Crystal  Space group  System  Method  Result
monoclinic Ta4Pd3Au  Pm  (100) biaxial strain, ε = +1%  DFT-HSE06  density of states within about 0.2 eV of the Fermi level 0.472 states/eV per atom
cubic Ti3GaC  Pm-3m  (001) biaxial strain, ε = +1.5%  r2SCAN+SOC  density of states within about 0.2 eV of the Fermi level 0.608 states/eV per atom; energy relative to the unstrained cell 7.468 meV/atom; mean in-plane stress, positive in tension 5.456 GPa
U2Zr  P6/mmm  -  LAK  density of states within about 0.2 eV of the Fermi level 1.848 states/eV per atom; mean Fermi velocity 1.975 10⁵ m/s
hexagonal Ti3Se4Te2  P-6m2  -  rev-vdW-DF2  density of states within about 0.2 eV of the Fermi level 0.658 states/eV per atom